{"formula": "cubic Si3As2H6", "sg": "I2_13, no. 199", "xc": "r2SCAN meta-GGA", "electronic permittivity by r2SCAN": 2.82}